Calculations on cubic BeSe (F-43m, No. 216) (pure shear stress on the (111) plane in the [11-2] direction) with r2SCAN yield an initial shear modulus of 47 GPa.